DFT results

ordered Mg0.5Zn0.5S in P-4m2, no. 115
functional: PET-MAD-S 1.6 (machine-learned potential)
energy of mixing from ZnS and MgS in the F-43m structure: 13.82 meV/atom